gaseous CuF(dmap)⁺, triplet, cation of: (1-dimethylamino-2-propoxo)fluorocopper by ωB97X-D3(BJ) (remark: a ground state's spin is unsure; the ion is at best metastable) -> charge on the Cu atom from Hirshfeld population analysis (HPA) 0.72 e, charge on the F atom from Hirshfeld population analysis (HPA) -0.38 e, Hirshfeld charge on the 1-dimethylamino-2-propoxo ligand 0.65 e, Hirshfeld spin population ρ_spin(Cu) 0.70, Hirshfeld spin population ρ_spin(F) 0.13, Hirshfeld spin population on the 1-dimethylamino-2-propoxo ligand 1.17
gaseous Cu(OiPr), name: isopropoxocopper by ωB97X-D3(BJ) -> charge on the Cu atom from Hirshfeld population analysis (HPA) 0.43 e, total Hirshfeld charge of the OCH(CH₃)₂ fragment -0.44 e
gaseous Cu(acac)(N2)⁺, doublet, cation of: (acetylacetonato)(dinitrogen)copper by ωB97X-D3(BJ) -> charge on the Cu atom from Hirshfeld population analysis (HPA) 0.48 e, Hirshfeld charge of the acetylacetonate ligand 0.41 e, Hirshfeld charge on the dinitrogen ligand 0.11 e, Hirshfeld spin population ρ_spin(Cu) 0.02, Hirshfeld spin population on the acetylacetonato ligand 0.98, Hirshfeld spin population on the dinitrogen ligand 0.00